With DFT-HSE06, we obtain for the (001) SrGa₂Al surface in Pnma, No. 62 (11.4 Å thick layer) (remark: doubtful: it includes the strain energy of another functional's geometry) an E_surf of 0.86 J m-2. With DFT-PBEsol, we obtain for the (100) CoIn₂ surface in Fddd, No. 70 (6.4 Å thick layer) an E_surf of 1.11 J m-2. With r2SCAN+SOC, we obtain for the (100) Na₅GaGe₂ surface in P2₁/m, No. 11 (11.1 Å thick layer) (remark: doubtful: it includes the strain energy of another functional's geometry) an E_surf of 0.38 J m-2. With MACE-MPA-0 (machine-learned potential), we obtain for the (001) Ti₂Ni surface in I4/mmm, No. 139 (14.4 Å thick layer) an E_surf of 2.32 J m-2. Calculations on the (110) Ti₂WNi surface in P4/mmm, No. 123 (4.4 Å thick layer) with EAM (force field) yield an E_surf of 1.78 J m-2. Calculations on the (110) Zr₄PdAg surface in P4/mmm, No. 123 (9.3 Å thick layer) with SevenNet-l3i5 (machine-learned potential) yield an E_surf of 1.23 J m-2. With DFT-PBEsol, we obtain for the (0001) surface of Y4Zr3O12 in R-3 (8.8 Å film) an E_surf of 0.86 J m-2. Calculations on the (100) TiMo surface in Pmmn, No. 59 (6.6 Å thick layer) with DFT-r2SCAN yield an E_surf of 2.45 J m-2. With SCAN+rVV10, we obtain for the (100) GaAl₄As₄Sb surface in I4̄m2, No. 119 (8.2 Å thick layer) (remark: doubtful: it includes the strain energy of another functional's geometry) an E_surf of 0.86 J m-2. With vdW-DF3-opt1, we obtain for the (101) V₅Ir₄Pt surface in P4/mmm, No. 123 (10.7 Å thick layer) (remark: doubtful: it includes the strain energy of another functional's geometry) an E_surf of 3.03 J m-2. With DFT-HSE06, we obtain for the (112̄0) KScSe₂ surface in R3̄m, No. 166 (9.9 Å thick layer) an E_surf of 0.53 J m-2. With SevenNet-l3i5 (machine-learned potential), we obtain for the (112̄0) KRhF₆ surface in R3̄, No. 148 (11.2 Å thick layer) an E_surf of 0.09 J m-2. With r2SCAN+SOC, we obtain for the (110) Ca₂YZn₃ surface in P4/mmm, No. 123 (5.0 Å thick layer) (remark: doubtful: it includes the strain energy of another functional's geometry) an E_surf of 0.84 J m-2. With DFT-r2SCAN, we obtain for the (100) Pb₂CdS₃ surface in Imm2, No. 44 (10.6 Å thick layer) an E_surf of 0.48 J m-2. Calculations on the (112̄0) In₃GaAs₄ surface in P3m1, No. 156 (6.3 Å thick layer) with DFT-r2SCAN yield an E_surf of 0.54 J m-2. With DFT (LDA), we obtain for the (100) BaNiGe surface in P4/nmm, No. 129 (10.3 Å thick layer) (remark: doubtful: it includes the strain energy of another functional's geometry) an E_surf of 0.91 J m-2.